Compound, Symmetry, Case, Theory, Remark, Result
hydroxylated α-cristobalite SiO₂(101) with 4.9 single silanols per nm², -, "reaction O-GaMe2* → O-Ga(CH2)* + CH4 (hydrogen transfer between ligands; following O-H* + GaMe3 → O-GaMe2* + CH4; the grafted Ga is bonded to one O and one OH of the surface), lateral cell area of 1.63 nm²", r²SCAN+rVV10, -, net Bader charge of the reacting Ga atom at the saddle point 1.58 e; net Bader charge of the reacting H atom at the saddle point 0.26 e
"a-SiOₓ (x = 1.5, Si₄₄O₆₆ model)", -, "reaction Si-O + H2O → Si-OH + H-O of one molecule with one Si-O bond, in the pre-reactive complex for attack at Si in 4-fold O coordination, at a typical 1.64 Å bond to a leaving O that links 2 Si at an angle of 124°", r²SCAN+rVV10, the glass is a bond-switching model, distance between the attacked Si and the leaving O 1.64 Å; distance between the attacked Si and the O of the molecule 4.45 Å; interatomic distance between the reacting molecule's O and the migrating H 0.97 Å; internuclear distance r from the migrating H to the leaving-group O 5.40 Å
amorphous InGaZnO₄ generated with a cooling rate of 270 K/ps, -, "Zn atom (bonded to 3 O; 3.17 Å from the defect) at an O vacancy holding one H (charge +1; as H on metal; the missing O was bonded to 1 In, 1 Ga and 1 Zn; nearest metals Ga at 1.8 Å, Zn at 1.9 Å, In at 2.2 Å, Zn at 3.2 Å and Ga at 3.2 Å)", HSE06 on r²SCAN geometries, such values missed their lab check; a learned potential made the glass, C_Q(⁶⁷Zn) 47.0 MHz
SiH₂I/Mo(110) adsorption system, -, -, r²SCAN+rVV10//rev-vdW-DF2, "the same calculation in rev-vdW-DF2 missed its lab check; some starts fell apart, so it may be short-lived", "formation energy (gas-phase references: SiH₄, HI, H₂) -3.26 eV"
interstitially incorporated K in amorphous TiO₂, -, "q = +1, average of the lowest-energy sites of the cells", DFT-r2SCAN, this method missed its lab check; a learned potential made the glass, nearest-neighbour distance from K 2.51 Å
AlNTi₂, P6₃/mmc, "V_Al–H complex, H at a site neighboring 3 Ti", r²SCAN+rVV10 on rescaled r²SCAN geometries, not checked against measurements, "binding energy Eb between the vacancy and the H interstitial (zero-point vibrations omitted, positive if binding is favourable) 1.22 eV; trapping energy of interstitial hydrogen at the vacancy (positive if trapping is favourable, including r2SCAN zero-point energy) 1.20 eV"
OH-terminated amorphous HfO₂ (6.7 OH nm⁻²), -, "reaction O-H* + Ru(C6H6)(chd) → O-Ru(C6H6)(chd·H)* (Ru(C6H6)(chd) = (benzene)(1,3-cyclohexadiene)ruthenium), in-plane cell area 1.19 nm², pressure of the gas 10 Pa", transition-state theory on r²SCAN+rVV10, "this method missed its lab check on sticking probabilities; a lower path may exist; one patch of a glass that a learned potential made; the product can fall back, so it assumes a further step that takes 1 s", "log₁₀ of the net reaction rate per surface site (s⁻¹) at 150 °C, side reactions ignored -7.9; log₁₀ of the net reaction rate per surface site (s⁻¹) at 250 °C, side reactions ignored -9.1; log₁₀ of the net reaction rate per surface site (s⁻¹) at 350 °C, side reactions ignored -10.0; log₁₀ of the net reaction rate per surface site (s⁻¹) at 450 °C, side reactions ignored -10.7"
aqueous C2H5O7P2³⁻, -, "singlet, closed by a hydrogen bond from an acidic OH to another of its oxygens, protonated at alcohol O and phosphoryl O; ligand, in any protonation state: 1-hydroxyethane-1,1-diphosphonate", ωB97M-V/SMD//B3LYP-D4 with 12 explicit outer waters, -, mean IAO-derived total charge carried by the outer-shell waters -0.88 e
gaseous Mo(NtBu)Br⁻, -, "triplet, anion of: bromo(tert-butylimido)molybdenum", PBE0-D3(BJ)//ωB97X-D3(BJ), "the singlet is spin-contaminated, so the true gap is probably about twice this", "singlet–triplet splitting ΔEST (singlet minus triplet, no ZPE) 0.29 eV"
phosphosilicate glass with one P to eight Si (modelled as Si32P4O74), -, "one H2O molecule, at one cell's lowest site, centred 2.53 Å from the nearest atom of the undisturbed glass, closest contact H to O 1.72 Å, at rest", r²SCAN+rVV10, the glass is a bond-switching model, "highest harmonic vibrational wavenumber of the guest in the rigid glass 3840 1/cm; guest harm. vib. freq. (2nd highest, glass fixed) 3530 1/cm; 3rd highest harmonic vibrational wavenumber of the guest in the rigid glass 1630 1/cm; 4th highest harmonic frequency of the guest (host atoms fixed) 630 1/cm; 5th highest harmonic frequency of the guest (host atoms fixed) 470 1/cm; 6th highest harmonic frequency of the guest (host atoms fixed) 270 1/cm"
H-terminated In₀.₅Ga₀.₅P(001)-(2×2), -, "reaction GaCH3(g) + H* → GaH(CH3)* (insertion in a surface bond) at a surface P atom, one H atom per surface dimer, 1.28 nm² supercell", transition-state theory on rev-vdW-DF2//r²SCAN+rVV10, not checked against measurements; one random arrangement of the alloy, "decadic logarithm of the rate per available site in 1/s, from the gas phase over the barrier, at 1 Torr and 400 °C 3.4; decadic logarithm of the rate per available site in 1/s, from the gas phase over the barrier, at 1 Torr and 550 °C 3.2; decadic logarithm of the rate per available site in 1/s, from the gas phase over the barrier, at 1 Torr and 700 °C 3.2; lg(k/s⁻¹), adsorbed state → TS, at 400 °C 8.7; lg(k/s⁻¹), adsorbed state → TS, at 550 °C 9.4; lg(k/s⁻¹), adsorbed state → TS, at 700 °C 9.8"
"hydroxylated monoclinic ZrO2(-111), with 4.5 bridging OH per nm²", -, "reaction O-H* + GaMe3 → O-GaMe2* + CH4 (first ligand exchange), 1.33 nm² cell", HSE06-D3(BJ)//r²SCAN+rVV10, not checked against measurements, "precursor-state adsorption energy before reaction (negative = bound) -1.50 eV; energy of the separated products relative to the separated reactants -1.12 eV; ΔE_rxn from the separated reactants to the separated products, at the most favourable site found -2.12 eV; reaction energy from separated reactants to adsorbed products, before desorption -1.40 eV; desorption energy of the gas-phase product 0.29 eV"